Calculated properties

ωB97M-V/C-PCM//B3LYP-D4 gives the aqueous cleavage of the Si-O bond of Si(OH)3-OH by HF with H3PO4 (3 further explicit waters, etchant at 1 mol/L, its parts already together, associative path) (remark: this method missed its lab check) a reactant-complex free energy at 25 °C, referenced to the free reactants of 23.7 kJ/mol, an activation free energy ΔG‡ from the isolated reactants to TS1 at 25 °C (H transfer with formation of the Si-F bond) of 64.8 kJ/mol, a ΔG for forming the first intermediate, an adduct, from the separate reactants at 25 °C of 34.1 kJ/mol, a ΔG(separated reactants → adduct Int2) at 25 °C of 19.3 kJ/mol, a Gibbs free energy change from the isolated reactants to transition state 3 (silicon–oxygen bond scission) at 25 °C of 22.8 kJ/mol and a relative Gibbs energy of the post-reaction complex (25 °C, separated reactants as zero) of -3.6 kJ/mol.
r²SCAN-D4/SMD//B3LYP-D4 predicts that Si-N bond breaking by F⁻(aq) in SiBN modeled as a Si(NH<sub>2</sub>)<sub>3</sub>-NHBH<sub>2</sub> cluster (3 further explicit waters, etchant at 1 mol/L, associative path) (remark: this method missed its lab check) has a reactant-complex free energy at 25 °C, referenced to the free reactants of 19.3 kJ/mol, a G(TS1) − G(separated reactants) for Si–F formation at 25 °C of 62.5 kJ/mol, a Gibbs free energy change for forming the intermediate adduct from the separated reactants at 25 °C of 31.2 kJ/mol, a Gibbs free energy of TS2 (Si–N bond cleavage with H transfer) relative to the separated reactants at 25 °C of 98.9 kJ/mol and a relative Gibbs energy of the post-reaction complex (25 °C, separated reactants as zero) of -23.2 kJ/mol.
ωB97M-V/C-PCM//B3LYP-D4 predicts that Ge–Ge bond scission in the Ge model cluster GeH(GeH<sub>3</sub>)<sub>2</sub>–GeH<sub>3</sub> by F⁻(aq) (3 further explicit waters, etchant at 1 mol/L, direct path with no adduct) (remark: this method missed its lab check) has a reactant-complex free energy at 25 °C, referenced to the free reactants of 47.5 kJ/mol, a Gibbs free energy of the first transition state (Ge-F bond formation and Ge-Ge bond cleavage) relative to the separated reactants at 25 °C of 135.3 kJ/mol, a Gibbs free energy of the intermediate (bond cleaved, new group on the central atom) relative to the separated reactants at 25 °C of 134.3 kJ/mol, a Gibbs free energy ΔG at 25 °C of the second transition state, in which the Ge–O bond forms and hydrogen is transferred, referenced to infinitely separated reactants of 154.7 kJ/mol and a relative Gibbs energy of the post-reaction complex (25 °C, separated reactants as zero) of 75.6 kJ/mol.
r²SCAN-D4/SMD//B3LYP-D4 gives the aqueous cleavage of the Zr-O bond of Zr(OH)3-OZr(OH)3 (a cluster model of ZrO2) by water (3 further explicit waters, in pure water, hydrolysis) (remark: this method missed its lab check; includes the metal's uptake of water; the metal may hold too few waters; forms with a further bridge, which can be much lower, were left out) a reactant-complex free energy at 25 °C, referenced to the free reactants of -60.9 kJ/mol, a G(TS) − ΣG(isolated reactants) for Zr–O bond cleavage at 25 °C of -16.0 kJ/mol and a relative Gibbs energy of the post-reaction complex (25 °C, separated reactants as zero) of -17.8 kJ/mol.
ωB97M-V/C-PCM//B3LYP-D4 gives the aqueous cleavage of the As-O bond of As(OH)2-OAs(OH)2 (a cluster model of the native oxide of a III-V compound of As) by OH⁻ (3 further explicit waters, etchant at 1 mol/L, associative path) (remark: this method missed its lab check) a reactant-complex free energy at 25 °C, referenced to the free reactants of -29.7 kJ/mol, a G(TS1) − G(separated reactants) for As–O formation at 25 °C of 13.9 kJ/mol, a Gibbs free energy change for forming the intermediate adduct from the separated reactants at 25 °C of 2.6 kJ/mol, a ΔG‡(TS2) with respect to the separated reactants for As–O bond scission at 25 °C of 39.3 kJ/mol and a relative Gibbs energy of the post-reaction complex (25 °C, separated reactants as zero) of -27.3 kJ/mol.
ωB97M-V/C-PCM//B3LYP-D4 predicts that the aqueous cleavage of the Si-H bond of Si(SiH3)F2-H (a cluster model of silicon) by OH⁻ (3 further explicit waters, etchant at 1 mol/L, associative path) (remark: this method missed its lab check) has a reactant-complex free energy at 25 °C, referenced to the free reactants of 36.9 kJ/mol, a Gibbs free energy change for forming the intermediate adduct from the separated reactants at 25 °C of -60.6 kJ/mol, a free energy of the second transition state (Si–H bond breaking with 3 hydrogen transfers) with respect to the isolated reactants at 25 °C of 13.6 kJ/mol and a relative Gibbs energy of the post-reaction complex (25 °C, separated reactants as zero) of -155.9 kJ/mol.
r²SCAN-D4/SMD//B3LYP-D4 gives the aqueous cleavage of the Si-N bond of Si(NHSiH3)2F-NHSiH3 (a cluster model of silicon nitride) by H3PO4 with H3O⁺ (3 further explicit waters, etchant at 1 mol/L, its parts already together, associative path) (remark: this method missed its lab check) a reactant-complex free energy at 25 °C, referenced to the free reactants of 12.8 kJ/mol, a G(TS1) − G(separated reactants) for Si–O formation at 25 °C of 22.5 kJ/mol, a Gibbs free energy change for forming the intermediate adduct from the separated reactants at 25 °C of -10.6 kJ/mol, a ΔG‡(TS2) with respect to the separated reactants for Si–N bond scission at 25 °C of -1.7 kJ/mol and a relative Gibbs energy of the post-reaction complex (25 °C, separated reactants as zero) of -47.0 kJ/mol.
r²SCAN-D4/SMD//B3LYP-D4 predicts that the aqueous cleavage of the Si-Si bond of SiF2-Si on an edge of a ten-atom cage cut from silicon and capped with H, as on a (100) face (a cluster model of silicon) by OH⁻ (3 further explicit waters, etchant at 1 mol/L, associative path) (remark: this method missed its lab check) has a reactant-complex free energy at 25 °C, referenced to the free reactants of 32.9 kJ/mol, a ΔG for forming the first intermediate, an adduct, from the separate reactants at 25 °C of -45.9 kJ/mol, a ΔG(IM2) relative to isolated reactants (bond cleaved, new group on central atom, T = 25 °C) of -40.5 kJ/mol, a TS3 free energy referenced to the free reactants (H transfer, 25 °C) of -40.8 kJ/mol and a relative Gibbs energy of the post-reaction complex (25 °C, separated reactants as zero) of -139.7 kJ/mol.
ωB97M-V/C-PCM//B3LYP-D4 gives the H<sub>3</sub>O⁺-assisted cleavage of the Si–N bond of SiF<sub>3</sub>-NH<sub>2</sub> (a Si3N4 model cluster) by HF in water (3 further explicit waters, etchant at 1 mol/L, its parts already together, associative path) (remark: this method missed its lab check) a reactant-complex free energy at 25 °C, referenced to the free reactants of 37.2 kJ/mol, a Gibbs activation energy ΔG‡ of TS1 measured from the separate reactants (2 H transfers with formation of the Si-F bond, 25 °C) of 45.9 kJ/mol, a ΔG for forming the first intermediate, an adduct, from the separate reactants at 25 °C of -53.5 kJ/mol, a G(TS2) − ΣG(isolated reactants) for the Si–O bond-forming step at 25 °C of -50.7 kJ/mol, a ΔG(separated reactants → adduct Int2) at 25 °C of -63.1 kJ/mol and a Gibbs free energy of the third transition state (Si–N cleavage with 2 H transfers) relative to the separated reactants at 25 °C of 9.1 kJ/mol.
PBE0-D3(BJ)/SMD//B3LYP-D4 predicts that HF<sub>2</sub>⁻ attack on a Ga(OH)F(H<sub>2</sub>O)-OGa(OH)<sub>2</sub>(H<sub>2</sub>O) cluster representing Ga<sub>2</sub>O<sub>3</sub> with Ga–O bond rupture in aqueous medium (3 further explicit waters, etchant at 1 mol/L, a path on which the metal first binds the new group) (remark: this method missed its lab check; includes the metal's uptake of water; the metal may hold too few waters; forms with a further bridge, which can be much lower, were left out) has a reactant-complex free energy at 25 °C, referenced to the free reactants of -12.9 kJ/mol, a G(TS1) − G(separated reactants) for Ga–F formation at 25 °C of 11.5 kJ/mol, a G(first intermediate) − G(separated reactants) at 25 °C (intermediate with the bond intact and a new non-water group on the metal) of -25.3 kJ/mol, a G(TS2) − ΣG(isolated reactants) for the Ga–F bond-forming step at 25 °C of -2.3 kJ/mol, a ΔG(IM2) relative to isolated reactants (bond unbroken, new metal-bound group other than H₂O, T = 25 °C) of -42.4 kJ/mol and a Gibbs free energy change from the isolated reactants to transition state 3 (gallium–oxygen bond scission) at 25 °C of -11.0 kJ/mol.
PBE0-D3(BJ)/SMD//B3LYP-D4 predicts that HF<sub>2</sub>⁻ attack on a Si(OH)<sub>3</sub>-OSiH<sub>3</sub> cluster representing SiO<sub>2</sub> with Si–O bond rupture in aqueous medium (1 further explicit water, etchant at 1 mol/L, associative path) (remark: this method missed its lab check; with so few waters the separated reactants lie too high, so the etchant seems too reactive) has a reactant-complex free energy at 25 °C, referenced to the free reactants of 4.7 kJ/mol, a G(TS1) − G(separated reactants) for Si–F formation at 25 °C of 43.1 kJ/mol, a Gibbs free energy change for forming the intermediate adduct from the separated reactants at 25 °C of 28.1 kJ/mol, a Gibbs free energy of TS2 (Si–O bond cleavage with H transfer) relative to the separated reactants at 25 °C of 44.3 kJ/mol and a relative Gibbs energy of the post-reaction complex (25 °C, separated reactants as zero) of 7.6 kJ/mol.
ωB97M-V/C-PCM//B3LYP-D4 predicts that the aqueous cleavage of the Si-N bond of SiF3-NHSiH3 (a cluster model of silicon nitride) by water (helped by F⁻) (3 further explicit waters, etchant at 1 mol/L, associative path) (remark: this method missed its lab check) has a reactant-complex free energy at 25 °C, referenced to the free reactants of 22.4 kJ/mol, a G(TS1) − G(separated reactants) for Si–F formation at 25 °C of 26.4 kJ/mol, a ΔG for forming the first intermediate, an adduct, from the separate reactants at 25 °C of -34.9 kJ/mol, a G(TS2) − ΣG(isolated reactants) for the Si–O bond-forming step at 25 °C of -8.2 kJ/mol, a ΔG(separated reactants → adduct Int2) at 25 °C of -11.4 kJ/mol and a free energy at 25 °C of the third activated complex (2 hydrogen transfers) with the separated reactants taken as zero of 2.4 kJ/mol.
LC-ωPBE-D3(BJ)/SMD//B3LYP-D4 predicts that the Ge–Ge bond-breaking reaction of NH<sub>4</sub>⁺/HF<sub>2</sub>⁻ with GeH<sub>2</sub>(GeH<sub>3</sub>)-GeH<sub>3</sub>, a cluster model for germanium, in water (3 further explicit waters, etchant at 1 mol/L, its parts already together, direct path with no adduct) (remark: this method missed its lab check) has a reactant-complex free energy at 25 °C, referenced to the free reactants of 23.8 kJ/mol, a Gibbs energy of the first intermediate relative to the separated reactants (with the bond broken and a new group on the center, 25 °C) of 167.6 kJ/mol, a ΔG(IM2) relative to isolated reactants (bond cleaved, new group on central atom, T = 25 °C) of 166.8 kJ/mol and a relative Gibbs energy of the post-reaction complex (25 °C, separated reactants as zero) of 34.4 kJ/mol.
r²SCAN-D4/SMD//B3LYP-D4 gives the aqueous cleavage of the Si-O bond of SiF2-O in the ring SiF2O(SiH2O)3 (a cluster model of SiO2) by HF (3 further explicit waters, etchant at 1 mol/L, associative path) (remark: this method missed its lab check) a reactant-complex free energy at 25 °C, referenced to the free reactants of 16.5 kJ/mol, an activation free energy ΔG‡ from the isolated reactants to TS1 at 25 °C (H transfer with formation of the Si-F bond) of 19.0 kJ/mol, a ΔG for forming the first intermediate, an adduct, from the separate reactants at 25 °C of 1.2 kJ/mol, a G(TS2) − ΣG(isolated reactants) for the Si–O bond-forming step at 25 °C of 39.8 kJ/mol, a ΔG(separated reactants → adduct Int2) at 25 °C of 28.3 kJ/mol and a ΔG(separated reactants → adduct IM3) at 25 °C of 27.0 kJ/mol.
ωB97M-V/SMD//B3LYP-D4 predicts that the aqueous cleavage of the Si-O bond of Si(CH3)(OH)2-OSiH3 (a cluster model of a low-k organosilicate) by HF with acetic acid (3 further explicit waters, etchant at 1 mol/L, its parts already together, associative path) (remark: this method missed its lab check) has a reactant-complex free energy at 25 °C, referenced to the free reactants of 19.2 kJ/mol, a G(TS1) − G(separated reactants) for Si–F formation at 25 °C of 59.0 kJ/mol, a ΔG for forming the first intermediate, an adduct, from the separate reactants at 25 °C of 49.7 kJ/mol, a ΔG(separated reactants → adduct Int2) at 25 °C of 24.8 kJ/mol, a Gibbs free energy of the third transition state (Si–O cleavage with 2 H transfers) relative to the separated reactants at 25 °C of 55.1 kJ/mol and a relative Gibbs energy of the post-reaction complex (25 °C, separated reactants as zero) of 7.7 kJ/mol.
PBE0-D3(BJ)/SMD//B3LYP-D4 gives the wet-etch reaction in which HF in water breaks the Si-Si bond of silicon modeled as a Si(OH)<sub>3</sub>-SiH<sub>3</sub> cluster (3 further explicit waters, etchant at 1 mol/L, associative path) (remark: this method missed its lab check) a reactant-complex free energy at 25 °C, referenced to the free reactants of 12.4 kJ/mol, a Gibbs activation energy ΔG‡ of TS1 measured from the separate reactants (2 H transfers with formation of the Si-F bond, 25 °C) of 51.9 kJ/mol, a Gibbs free energy change for forming the intermediate adduct from the separated reactants at 25 °C of 36.8 kJ/mol, a ΔG(25 °C) for separated reactants → TS2 (3 H transfers accompanying Si–Si cleavage) of 73.0 kJ/mol and a relative Gibbs energy of the post-reaction complex (25 °C, separated reactants as zero) of -100.8 kJ/mol.
LC-ωPBE-D3(BJ)/SMD//B3LYP-D4 predicts that NH<sub>4</sub>⁺-assisted Ga–N cleavage by aqueous HF<sub>2</sub>⁻ in the Ga(OH)<sub>2</sub>(H<sub>2</sub>O)-NHGa(OH)<sub>2</sub>(H<sub>2</sub>O) model of GaN (3 further explicit waters, etchant at 1 mol/L, its parts already together, a path on which the metal first binds the new group) (remark: this method missed its lab check; includes the metal's uptake of water; the metal may hold too few waters; forms with a further bridge, which can be much lower, were left out) has a reactant-complex free energy at 25 °C, referenced to the free reactants of -10.7 kJ/mol, a G(TS1) − G(separated reactants) for Ga–F formation at 25 °C of 11.5 kJ/mol, a G(first intermediate) − G(separated reactants) at 25 °C (intermediate with the bond intact and a new non-water group on the metal) of -22.0 kJ/mol, a G(TS2) − ΣG(isolated reactants) for the Ga–F bond-forming step at 25 °C of 4.0 kJ/mol, a ΔG(IM2) relative to isolated reactants (bond unbroken, new metal-bound group other than H₂O, T = 25 °C) of -31.9 kJ/mol and a Gibbs free energy change from the isolated reactants to transition state 3 (gallium–nitrogen bond scission) at 25 °C of 21.2 kJ/mol.
PBE0-D3(BJ)/SMD//B3LYP-D4 predicts that the aqueous cleavage of the Si-Cl bond of Si(OSiH3)2(OH)-Cl (a cluster model of SiO2 with leftover Cl) by water (3 further explicit waters, in pure water, associative path) (remark: this method missed its lab check) has a reactant-complex free energy at 25 °C, referenced to the free reactants of 8.6 kJ/mol, a G(TS1) − G(separated reactants) for Si–O formation at 25 °C of 47.3 kJ/mol, a Gibbs free energy change for forming the intermediate adduct from the separated reactants at 25 °C of 28.3 kJ/mol, a Gibbs free energy ΔG at 25 °C of the second transition state, involving cleavage of the Si–Cl bond and 2 hydrogen transfers, referenced to infinitely separated reactants of 29.2 kJ/mol and a relative Gibbs energy of the post-reaction complex (25 °C, separated reactants as zero) of -28.4 kJ/mol.
ωB97M-V/C-PCM//B3LYP-D4 predicts that the aqueous-phase reaction of two molecules of HF with the Si model cluster SiH<sub>2</sub>(SiH<sub>3</sub>)-SiH<sub>3</sub> that breaks the Si–Si bond (3 further explicit waters, etchant at 1 mol/L, its parts already together, direct path with no adduct) (remark: this method missed its lab check) has a reactant-complex free energy at 25 °C, referenced to the free reactants of 38.2 kJ/mol, a transition-state free energy relative to infinitely separated reactants at 25 °C (Si–F bond forms as Si–Si bond breaks, with 5 H transfers) of 133.9 kJ/mol and a relative Gibbs energy of the post-reaction complex (25 °C, separated reactants as zero) of -44.7 kJ/mol.
r²SCAN-D4/SMD//B3LYP-D4 predicts that the Si–N bond-breaking reaction between OH⁻ and a cluster mimicking silicon nitride (Si(NHSiH<sub>3</sub>)(NH<sub>2</sub>)<sub>2</sub>-NH<sub>2</sub>) under aqueous conditions (3 further explicit waters, etchant at 1 mol/L, associative path) (remark: this method missed its lab check) has a reactant-complex free energy at 25 °C, referenced to the free reactants of 21.0 kJ/mol, a G(TS1) − G(separated reactants) for Si–O formation at 25 °C of 58.4 kJ/mol, a ΔG for forming the first intermediate, an adduct, from the separate reactants at 25 °C of 30.6 kJ/mol, a G(TS2) − G(separated reactants) for H transfer at 25 °C of 27.3 kJ/mol, a ΔG(separated reactants → adduct Int2) at 25 °C of 13.9 kJ/mol and a relative Gibbs energy of the post-reaction complex (25 °C, separated reactants as zero) of -41.9 kJ/mol.
PBE0-D3(BJ)/SMD//B3LYP-D4 gives the reaction of OH⁻ with Si(OSiH<sub>3</sub>)<sub>2</sub>(GeH<sub>3</sub>)-GeH<sub>3</sub> in water, breaking the Si–Ge bond (cluster model of native-oxide-covered SiGe) (3 further explicit waters, etchant at 1 mol/L, associative path) (remark: this method missed its lab check) a reactant-complex free energy at 25 °C, referenced to the free reactants of 37.2 kJ/mol, an activation free energy ΔG‡ from the isolated reactants to TS1 at 25 °C (H transfer with formation of the Si-O bond) of 41.7 kJ/mol, a ΔG for forming the first intermediate, an adduct, from the separate reactants at 25 °C of 2.7 kJ/mol, a ΔG(IM2) relative to isolated reactants (bond cleaved, new group on central atom, T = 25 °C) of -28.9 kJ/mol, a TS3 free energy referenced to the free reactants (H transfer, 25 °C) of -24.1 kJ/mol and a relative Gibbs energy of the post-reaction complex (25 °C, separated reactants as zero) of -99.9 kJ/mol.
ωB97M-V/C-PCM//B3LYP-D4 predicts that Si–O bond cleavage in Si(OSiH<sub>3</sub>)F<sub>2</sub>-OSiH<sub>3</sub> (a cluster model of SiO<sub>2</sub>) by aqueous F⁻ in the presence of NH<sub>4</sub>⁺ (3 further explicit waters, etchant at 1 mol/L, its parts already together, associative path) (remark: this method missed its lab check) has a reactant-complex free energy at 25 °C, referenced to the free reactants of 24.7 kJ/mol, a ΔG for forming the first intermediate, an adduct, from the separate reactants at 25 °C of -7.0 kJ/mol, a G(TS2) − ΣG(isolated reactants) for the Si–O bond-forming step at 25 °C of 21.0 kJ/mol, a ΔG(separated reactants → adduct Int2) at 25 °C of 8.1 kJ/mol, a free energy at 25 °C of the third activated complex (3 hydrogen transfers) with the separated reactants taken as zero of 52.1 kJ/mol and a ΔG(separated reactants → adduct IM3) at 25 °C of 29.7 kJ/mol.
ωB97M-V/SMD//B3LYP-D4 gives the oxidation of the silicon model compound Si(SiH<sub>3</sub>)F<sub>2</sub>–H at the Si–H bond with HO<sub>2</sub>⁻ in water (3 further explicit waters, etchant at 1 mol/L, multistep oxidation) (remark: this method missed its lab check) a reactant-complex free energy at 25 °C, referenced to the free reactants of 15.9 kJ/mol, a Gibbs free energy change for forming the intermediate adduct from the separated reactants at 25 °C of -51.2 kJ/mol and a relative Gibbs energy of the post-reaction complex (25 °C, separated reactants as zero) of -502.7 kJ/mol.
ωB97M-V/SMD//B3LYP-D4 predicts that Ge–O bond cleavage in GeF<sub>3</sub>-OSiH<sub>3</sub> (a cluster model of SiGe oxide) by HCl in aqueous solution (3 further explicit waters, etchant at 1 mol/L, its parts already together, associative path) (remark: this method missed its lab check) has a reactant-complex free energy at 25 °C, referenced to the free reactants of 34.7 kJ/mol, a ΔG for forming the first intermediate, an adduct, from the separate reactants at 25 °C of -27.0 kJ/mol, a Gibbs free energy ΔG at 25 °C of the second transition state, in which the Ge–O bond forms and hydrogen is transferred, referenced to infinitely separated reactants of -15.5 kJ/mol, a ΔG(separated reactants → adduct Int2) at 25 °C of -35.3 kJ/mol, a ΔG(separated reactants → adduct IM3) at 25 °C of -42.9 kJ/mol and a ΔG of adduct intermediate IM4 with respect to the separate reactants at 25 °C of -18.6 kJ/mol.
PBE0-D3(BJ)/SMD//B3LYP-D4 gives the aqueous cleavage of the Ga-O bond of Ga(OH)2(H2O)-OIn(OH)2(H2O) (a cluster model of an oxide of In, Ga, Zn or Sn, such as IGZO or ITO) by HF2⁻ (3 further explicit waters, etchant at 1 mol/L, a path on which the metal first binds the new group) (remark: this method missed its lab check; includes the metal's uptake of water; the metal may hold too few waters; forms with a further bridge, which can be much lower, were left out) a reactant-complex free energy at 25 °C, referenced to the free reactants of -40.1 kJ/mol, a G(TS1) − G(separated reactants) for Ga–F formation at 25 °C of -23.1 kJ/mol, a G(first intermediate) − G(separated reactants) at 25 °C (intermediate with the bond intact and a new non-water group on the metal) of -38.5 kJ/mol, a G(TS2) − ΣG(isolated reactants) for the Ga–F bond-forming step at 25 °C of -27.4 kJ/mol, a ΔG(IM2) relative to isolated reactants (bond unbroken, new metal-bound group other than H₂O, T = 25 °C) of -42.0 kJ/mol and a relative Gibbs energy of the post-reaction complex (25 °C, separated reactants as zero) of -33.3 kJ/mol.
ωB97M-V/C-PCM//B3LYP-D4 gives the aqueous cleavage of the Si-O bond of Si(OH)3-OSO2OH (a cluster model of SiO2 in sulfuric acid) by OH⁻ (3 further explicit waters, etchant at 1 mol/L, associative path) (remark: this method missed its lab check) a reactant-complex free energy at 25 °C, referenced to the free reactants of -142.6 kJ/mol, a G(TS1) − G(separated reactants) for Si–O formation at 25 °C of -104.2 kJ/mol, a Gibbs free energy change for forming the intermediate adduct from the separated reactants at 25 °C of -110.8 kJ/mol, a Gibbs free energy ΔG at 25 °C of the second transition state, involving cleavage of the Si–O bond and 2 hydrogen transfers, referenced to infinitely separated reactants of -93.4 kJ/mol and a relative Gibbs energy of the post-reaction complex (25 °C, separated reactants as zero) of -148.8 kJ/mol.
r²SCAN-D4/SMD//B3LYP-D4 gives Si nitride Si-N scission by HCl (Si(NH<sub>2</sub>)<sub>2</sub>F-NHSiH<sub>3</sub> cluster, aqueous phase) (3 further explicit waters, etchant at 1 mol/L, its parts already together, associative path) (remark: this method missed its lab check) a reactant-complex free energy at 25 °C, referenced to the free reactants of -16.8 kJ/mol, a G(TS1) − G(separated reactants) for Si–O formation at 25 °C of 7.0 kJ/mol, a ΔG for forming the first intermediate, an adduct, from the separate reactants at 25 °C of -31.5 kJ/mol, a G(TS2) − G(separated reactants) for H transfer at 25 °C of -6.1 kJ/mol, a ΔG(separated reactants → adduct Int2) at 25 °C of -32.6 kJ/mol and a TS3 free energy referenced to the free reactants (H transfer, 25 °C) of -31.0 kJ/mol.
r²SCAN-D4/SMD//B3LYP-D4 predicts that the aqueous cleavage of the Ge-N bond of Ge(OH)3-NHGeH3 (a cluster model of germanium oxynitride) by HCl (3 further explicit waters, etchant at 1 mol/L, its parts already together, associative path) (remark: this method missed its lab check) has a reactant-complex free energy at 25 °C, referenced to the free reactants of -29.4 kJ/mol, a G(TS1) − G(separated reactants) for Ge–Cl formation at 25 °C of -19.2 kJ/mol, a Gibbs free energy change for forming the intermediate adduct from the separated reactants at 25 °C of -29.8 kJ/mol, a ΔG‡(TS2) with respect to the separated reactants for Ge–N bond scission at 25 °C of 9.0 kJ/mol and a relative Gibbs energy of the post-reaction complex (25 °C, separated reactants as zero) of -39.2 kJ/mol.
ωB97M-V/C-PCM//B3LYP-D4 gives the aqueous oxidation of the Si-Si bond of Si(OH)-Si across the dimer of a nine-atom cage cut from Si(100) and capped with H (a cluster model of silicon) by HO2⁻ (3 further explicit waters, etchant at 1 mol/L, multistep oxidation) (remark: this method missed its lab check) a reactant-complex free energy at 25 °C, referenced to the free reactants of -24.3 kJ/mol, a G(TS1) − G(separated reactants) for Si–O formation at 25 °C of 10.2 kJ/mol, a Gibbs free energy change for forming the intermediate adduct from the separated reactants at 25 °C of -14.7 kJ/mol, a Gibbs free energy of TS2 (Si–O formation, Si–Si and O–O cleavage, H transfer) relative to the separated reactants at 25 °C of 3.6 kJ/mol and a relative Gibbs energy of the post-reaction complex (25 °C, separated reactants as zero) of -522.1 kJ/mol.
r²SCAN-D4/SMD//B3LYP-D4 gives aqueous-phase HCl attack cleaving the Zr–N linkage of the Zr(OH)<sub>3</sub>-NHZr(OH)<sub>3</sub> cluster representing an oxidized zirconium nitride surface (3 further explicit waters, etchant at 1 mol/L, its parts already together, a path on which the metal first binds the new group) (remark: this method missed its lab check; includes the metal's uptake of water; the metal may hold too few waters; forms with a further bridge, which can be much lower, were left out) a reactant-complex free energy at 25 °C, referenced to the free reactants of -161.2 kJ/mol, a G(TS1) − G(separated reactants) for Zr–Cl formation at 25 °C of -134.5 kJ/mol, a Gibbs free energy of the intermediate (bond intact, new non-water ligand on the metal) relative to the separated reactants at 25 °C of -171.1 kJ/mol and a relative Gibbs energy of the post-reaction complex (25 °C, separated reactants as zero) of -221.3 kJ/mol.
DLPNO-CCSD(T)/CBS//B3LYP-D4 plus ωB97M-V/SMD solvation gives the aqueous etch step in which F⁻ breaks the Si-O bond of SiH<sub>3</sub>-OH (3 further explicit waters, etchant at 1 mol/L, associative path) (remark: this method missed its lab check) a reactant-complex free energy at 25 °C, referenced to the free reactants of 23.3 kJ/mol, a G(TS1) − G(separated reactants) for Si–F formation at 25 °C of 48.2 kJ/mol, a Gibbs free energy change for forming the intermediate adduct from the separated reactants at 25 °C of 33.1 kJ/mol and a relative Gibbs energy of the post-reaction complex (25 °C, separated reactants as zero) of 33.7 kJ/mol.
ωB97M-V/SMD//B3LYP-D4 gives Si–O bond cleavage by aqueous F⁻ in the low-k organosilicate cluster model Si(CH<sub>3</sub>)<sub>3</sub>-OSiH<sub>3</sub> (3 further explicit waters, etchant at 1 mol/L, associative path) (remark: this method missed its lab check) a reactant-complex free energy at 25 °C, referenced to the free reactants of 35.8 kJ/mol, a G(TS1) − G(separated reactants) for Si–F formation at 25 °C of 85.9 kJ/mol, a Gibbs free energy change for forming the intermediate adduct from the separated reactants at 25 °C of 74.9 kJ/mol, a ΔG‡(TS2) with respect to the separated reactants for Si–O bond scission at 25 °C of 82.6 kJ/mol and a relative Gibbs energy of the post-reaction complex (25 °C, separated reactants as zero) of 55.0 kJ/mol.